First-principles data

[r2SCAN+rVV10] monoclinic K2CeYS4 [P2/m]: magnetic moment = 0.12 Bohr magnetons per atom
[r2SCAN] cubic W (tungsten) [Pm-3n]: abs. cross section per particle volume (small sphere in water, 400–700 nm) = 9.9 μm²/μm³, abs. cross section per particle volume (small sphere in water, 700–1350 nm) = 3.0 μm²/μm³
[r2SCAN+U+rVV10] monoclinic Cs3TiCl6 (cesium hexachlorotitanate(III)) [C2/c]: depth of the opposite-spin VBM below the overall VBM = 1.76 eV, absolute difference between majority- and minority-spin CBM energies = 0.61 eV
[r2SCAN] HfZrNi4 [F-43m]: mean Hf Bader volume = 13.9 Å³, mean Zr Bader volume = 13.5 Å³, mean Ni Bader volume = 13.6 Å³
[r2SCAN] trigonal ordered Cs0.5Rb1.5ZnH4 [P-3m1]: energy offset between the first and second valence bands = 0.09 eV
[r2SCAN] hexagonal Zr2Co12Si7 [P-6]: NN Co–Si separation = 2.18 Å, NN Zr–Si separation = 2.83 Å
[r2SCAN+rVV10] triclinic C7H5NO5Sr [P-1]: C45 = -8.2 GPa, C46 = 4.1 GPa, C56 = -2.8 GPa
[r2SCAN] trigonal KIr2O6 [P-31m]: density of states at the Fermi level with spin-orbit coupling = 0.19 per eV per atom, binding energy per atom relative to free atoms (SOC included) = 4.43 eV/atom